First-principles data

WMoO4 (P-6m2), neutral Mo vacancy, 24-atom cell, from the pure elements | PBE+D3(BJ) | formation energy: 6.03 eV
BaSrTi2O6 (Pm), neutral O vacancy (site 1 of 4), 30-atom cell, from the pure elements | MACE-MPA-0+D3(BJ) (machine-learned potential) | formation energy: 5.26 eV
Mo4S4SeTe3 (P3m1), neutral V_Te (site 1 of 3), 36-atom supercell, elemental reference states | PBE+D3(BJ) | formation energy: 2.08 eV
HfPtS2Se2 (Pm), neutral V_Hf, 24-atom supercell, elemental reference states | PBE+D3(BJ) | formation energy: 7.12 eV
Al4P3As (Amm2), neutral V_P (site 2 of 2), 32-atom supercell, elemental reference states | DFT (PBEsol) | formation energy: 4.07 eV
As2Si3O9 (P63/m), neutral V_As, 28-atom supercell, elemental reference states | PBE+D3(BJ) (remark: doubtful) | formation energy: 8.08 eV
Ge4SSe2Te (Pm), neutral Ge-on-Te antisite, 32-atom cell, from the pure elements | rVV10 | formation energy: 1.47 eV
GeSi2N4 (Pm), neutral V_Ge (site 2 of 2), 28-atom supercell, elemental reference states | r²SCAN+D3(BJ) (remark: doubtful: it includes the strain energy of another functional's geometry) | formation energy: 9.44 eV